{"compound": "ScIrIn₂", "space_group": "Cmcm, #63", "system": "193Ir Mössbauer resonance", "method": "r²SCAN", "QS(Ir) [mm/s]": -2.26, "Vzz(Ir) [×10²¹ V/m²]": -13.3, "electric field gradient asymmetry η at the iridium nucleus": 0.82}